## Sc2Zn3Si (space group Fmmm), neutral Zn vacancy (site 1 of 2), 36-atom cell
r2SCAN results
density of states within about 0.4 eV of the Fermi energy: 0.503 states/eV per atom

## orthorhombic YCu4Ga (space group Cmmm), Zn at the Ga position (ZnGa), on 1 of 6 sublattice sites
r2SCAN results
density of states within about 0.4 eV of the Fermi energy: 0.468 states/eV per atom

## monoclinic HfTa4VC4 (space group P2/m)
r²SCAN+D3(BJ)-ATM results
density of states within about 0.4 eV of the Fermi energy: 0.317 states/eV per atom

## CaCu3O4 (space group Pm-3n), neutral O vacancy, 32-atom cell
r2SCAN results
density of states within about 0.4 eV of the Fermi energy: 0.380 states/eV per atom